Calculated properties

Task: estimate the r2SCAN meta-GGA result for CdNi8 [I4/mmm, no. 139].
Answer: calculated E_gap 0.0 eV

Q: What does DFT (PBEsol) give for BiSbO2Se [Cmmm] (-2.25% biaxial strain in the (001) plane)?
A: The calculated E_gap is 0.0 eV.

Task: estimate the DFT-LDA result for Ba3LaMg4 [P4/mmm, no. 123].
Answer: calculated E_gap 0.0 eV

Q: What does CAM-B3LYP give for Br6I3KRb2 [C2/m, no. 12]?
A: The calculated E_gap is 5.7 eV.

Task: estimate the DSH result for octafluoronaphthalene (C10F8) (under an applied pressure of 1.5 GPa).
Answer: calculated E_gap 5.7 eV

Task: estimate the r2SCAN+D3(BJ) result for VTi2Pt2S10 [P-3m1].
Answer: calculated E_gap 0.0 eV

Task: estimate the DFT-LDA result for HfZr2TiTe8 [P2/m] (at 2 GPa).
Answer: calculated E_gap 0.0 eV

Q: What does evGW@r2SCAN give for PtSeO4 [Cmcm]?
A: The calculated E_gap is 1.6 eV.